formula, symmetry, system, experiment, method, remark, result
ordered Cd0.5Zn0.5Te, #156, ε_biax = +3% in the (0001) plane, -, bond-order (force field), -, softest optical mode frequency at q = 0 (negative if unstable) 62.86 cm⁻¹
ZrSi2N4, Pm, "-3.6% uniaxial strain along [010], other dimensions held", -, DFT-LDA, doubtful, harmonic mean of the directional hole effective masses 1.318 m0
As4 Au3 La3, #220, -, -, r²SCAN, -, m_e* 0.20 m0
Ge2 N4 Si1, #9, [100]–[010] shear strain: +2.4%, -, GGA-PBEsol, -, m_e* 0.29 m0
Ag1 W4, #139, -, -, GGA-PBE, without LO-TO splitting, top zone-centre optical mode 211 cm⁻¹
mercury sulfide (HgS), #186, -, HgS (P3121): band gap = 2.0 eV (red form), PBE0, -, computed minimum vertical band gap 0.894 eV
Ni3 P4 Ru3, #25, uniaxial [001] strain of +1.6%, -, r²SCAN, -, density of states N(E) averaged over approximately E_F ± 0.2 eV 0.527 states/eV per atom
Cr1 La1 Pb1, #194, -, -, GGA-PBE, -, lattice parameter a 4.948 Å; lattice constant c 15.50 Å
palladium diphosphide (PdP2), #15, -, band gap = 0.65 eV, HSEsol, -, computed VBM–CBM gap 0.90 eV
As1 Ga1 In1 Sb1, #160, -, -, MACE-MPA-0 (machine-learned potential), without LO-TO splitting, top zone-centre optical mode 225 cm⁻¹
CsRb2CoF5, P4/mbm, -, -, PBE+U, -, formation enthalpy -2.71 eV atom⁻¹
C5 Si4 Zr1, #82, -, -, GFN1-xTB (tight binding), doubtful, m_e* 3.67 m0
Sn3S5Se, P3m1, -, -, PET-MAD-S 1.6+D3(BJ) (machine-learned potential), -, atomic volume 23.4 A^3/atom
SnSi3, Pmma, -, -, SCAN, -, density of states N(E) averaged over approximately E_F ± 0.2 eV 0.099 states/eV per atom
Mo1 S8 V2 W1, #187, ε_biax = -3% in the (0001) plane, -, PBE+D3(BJ), -, atomic volume 16.1 A^3/atom
Al1 C4 Si1 Ti6, #187, "+2% [1-100] uniaxial strain, lateral dimensions fixed", -, GGA-PBE, -, "density of states N(E) averaged over approximately E_F ± 0.4 eV 0.328 states/eV per atom; ΔE vs. the undeformed cell 5.136 meV atom⁻¹; σ (uniaxial, tension positive) 6.725 GPa"
C1 Ge1 O1 Sr1, #156, -, -, r²SCAN, -, density of states N(E) averaged over approximately E_F ± 0.2 eV 0.934 states/eV per atom; mean carrier speed at the Fermi energy 2.022 10⁵ m/s
Mg3SiSe, P3m1, -, -, LAK, doubtful: it includes the strain energy of another functional's geometry, formation enthalpy -0.34 eV atom⁻¹
B4 C4 Ca1 Hf1, #83, -, -, MACE-MPA-0 (machine-learned potential), -, softest optical mode frequency at q = 0 (negative if unstable) -46.86 cm⁻¹
ordered Sn0.5Ge0.5O2, #65, ε_biax = +2% in the (001) plane, -, GGA-PBE, -, ΔE vs. the undeformed cell 7.889 meV atom⁻¹; average in-plane stress (σ_xx + σ_yy)/2 (tensile > 0) 5.453 GPa
Ba2 C1 Cu2 S1, #187, -, -, r2SCAN+rVV10, -, density of states N(E) averaged over approximately E_F ± 0.2 eV 0.194 states/eV per atom
Al1 As3 Ga5 P3, #6, "(010) in-plane biaxial strain of +3.6%, no out-of-plane cell relaxation", -, GLLB-SC, -, computed VBM–CBM gap 0.87 eV
KScF4, I-4m2, -, -, PBE+SOC, doubtful: it includes the strain energy of another functional's geometry, formation enthalpy -3.61 eV atom⁻¹
Mo1 Se3 Te1 V1, #156, same cell size and shape as WMoSe3Te, -, rev-vdW-DF2, -, average nearest-neighbour interatomic distance 2.548 Å; mean V-site bond distance (CN = 6) 2.581 Å
Mo5 N6 W1, #12, -, -, GGA-PBEsol, -, softest optical mode frequency at q = 0 (negative if unstable) 119.6 cm⁻¹
PdAuSn8, C222, -1.5% biaxial strain in the (001) plane, -, MACE-MPA-0 (machine-learned potential), -, atomic volume 25.0 A^3/atom
Ge2Sc2Te5, Cm, -, -, rSCAN, doubtful: it includes the strain energy of another functional's geometry, formation enthalpy -0.76 eV atom⁻¹
Ge1 Si1 Ti1 Zr1, #47, -, -, PET-MAD-S 1.6 (machine-learned potential), -, formation enthalpy -0.51 eV atom⁻¹
C1 N2 Nb2 V1, #156, same cell size and shape as TiNb2CN2, -, r2SCAN+rVV10, -, density of states N(E) averaged over approximately E_F ± 0.2 eV 0.569 states/eV per atom
Ru5Rh, P-3m1, -2.4% biaxial strain in the (0001) plane, -, AM05, -, atomic volume 12.9 A^3/atom
Cs2SiCl2F4, I4/mmm, +1% biaxial strain in the (110) plane, -, rSCAN, -, computed VBM–CBM gap 6.05 eV
SmTiO2S, P4/mmm, -, -, GGA-PBE, -, net spin moment 1.15 μB/atom